- BiInCs2F6 [No. 225]: DFT-HSE06 computed smallest direct gap 2.703 eV